Calculated properties

DFT-r2SCAN run on ZrNi2Cu (I4/mmm) finished: mean density of states in a window of roughly ±0.4 eV centred on EF = 0.414 states/eV per atom
DFT-PBEsol run on tetragonal La5Ag (P4/mmm), Cu_Ag, substitution level 1/4 finished: mean density of states in a window of roughly ±0.4 eV centred on EF = 1.349 states/eV per atom
DFT-HSE06 run on lanthanum orthoferrite (LaFeO3), Hf_La, substitution level 1/8 finished: mean density of states in a window of roughly ±0.4 eV centred on EF = 0.054 states/eV per atom, spin polarization near EF = -100 %, total magnetization of the cell = 39 μB, maximum spin magnetic moment on a single atom = 4.161 μB
DFT-r2SCAN run on tetragonal RuIrCo (I4mm) finished: mean density of states in a window of roughly ±0.4 eV centred on EF = 1.043 states/eV per atom, spin polarization near EF = -13.34 %